Computed values

VZn (Cmme), (001) surface by r²SCAN -> surface formation energy 0.83 J/m^2
GaGe3 (I-42d) by r2SCAN+rVV10 -> magnetization M 0.00 μ_B/atom
MgHf (P-6m2) by r2SCAN+rVV10 -> theoretical density 7.54 g/cc, energy relative to the most stable decomposition products 38 meV atom⁻¹, cohesive energy (E_coh) 4.21 eV per atom, density of states at the Fermi level 0.51 per eV per atom
LiPb3SiS4Br3 (P63), (21-31) surface by r²SCAN -> surface formation energy 0.27 J/m^2
Pt2In3 (P3m1) by r²SCAN -> theoretical electronic band gap 0.00 eV
BaHfTi3N5 (Cmcm) by r²SCAN -> theoretical density 6.73 g/cc, energy relative to the most stable decomposition products 83 meV atom⁻¹, cohesive energy (E_coh) 6.35 eV per atom, density of states at the Fermi level 0.25 per eV per atom
(31-1) BeB10C4 surface (C2) by r²SCAN (remark: may be polar) -> surface formation energy 2.33 J/m^2
Mg14Cd6Zn14TeSe35 (Cm) by HSEsol -> heat of formation -1.00 eV per atom
(010) Zn2NF surface (Pna2_1) by r²SCAN (remark: on (010), C next to Zn, H to N) -> DFT-r2SCAN reaction barrier for CH4 dissociation starting from the free molecule and clean surface 1.06 eV, activation barrier E_a for CH4(ads) dissociation calculated with the r2SCAN functional 1.22 eV, E_TS for CH4 dissociation in r2SCAN 1.06 eV, r²SCAN co-adsorption energy of adjacent CH4 fragments -0.88 eV
SrSnS2 (R-3m) by r2SCAN+rVV10 -> compression modulus 58 GPa
Li3FeAl2O6 (C2/m) by r2SCAN+U -> largest site-resolved magnetic moment 3.99 Bohr magnetons, magnetic polarization J 0.00 T, lowest energy among non-FM spin configurations, referenced to FM -1 meV per magnetic atom
CuVO2 (C2/m) by r2SCAN+U -> mean atomic volume 11.3 Å³/atom
Al4Si2C5 (P2_1/c) by r²SCAN -> mean atomic volume 11.0 Å³/atom
TiTa2S9 (P2_1/m) by r2SCAN+rVV10 -> magnetization M 0.00 μ_B/atom
NiPd4 (I4/m), (100) surface by r²SCAN -> surface formation energy 1.85 J/m^2
Dy3YSe6 (R-3) by r²SCAN -> compression modulus 60 GPa
Cr4BeB4 (C2/m) by r²SCAN -> largest site-resolved magnetic moment 0.91 Bohr magnetons, magnetic polarization J 0.00 T, magnitude of the spin polarisation of the Fermi-level density of states 0.00 %
Co2Ni3P3 (I4/mmm) by r²SCAN -> compression modulus 192 GPa
(111) AcAl2 surface (Fd-3m) by r²SCAN -> vacuum work function 2.56 eV
BaNb2O4 (Cmm2) by HSE06 -> theoretical smallest valence-to-conduction band separation at the same k-point 1.34 eV
(100) Li2Mg2Nb5Ir5Zn4Ga2 surface (Imm2) by r²SCAN -> surface formation energy 2.05 J/m^2
KLaF4 (P-6) by PBEsol -> theoretical electronic band gap 6.48 eV
Tc3Co (P6_3/mmc) by r²SCAN -> modulus of rigidity (G) 158 GPa, E 403 GPa
As4P7 (C2/c) by vdW-DF3-opt2 -> mean atomic volume 23.1 Å³/atom
Zr4Mo3C2N2 (I4/mmm) by r²SCAN -> magnetization M 0.00 μ_B/atom
BaSc4Ru2Ge (Cmcm) by r2SCAN+rVV10 -> heat of formation -0.63 eV per atom
Hf3ZrSi2 (Fmm2) by r²SCAN -> theoretical density 10.08 g/cc, energy relative to the most stable decomposition products 3 meV atom⁻¹, cohesive energy (E_coh) 6.48 eV per atom, density of states at the Fermi level 0.40 per eV per atom
HgCd35Te24Se12 (P-4m2) by r2SCAN+rVV10 -> theoretical electronic band gap 0.55 eV
K15Ga15O28(NH2)F3 (P1) by r²SCAN -> stabilisation energy of the self-trapped hole relative to the delocalised hole 1.18 eV, hole polaron level above the VBM 2.39 eV
ternary skutterudite Rh2Ge3Se3 (R-3), (10-11) surface by r2SCAN+rVV10 -> surface formation energy 1.09 J/m^2
MgNiP2O7 (C2) by r2SCAN+U -> magnetization M 0.00 μ_B/atom
Sc5Ir3 (P4/ncc) by r²SCAN -> compression modulus 113 GPa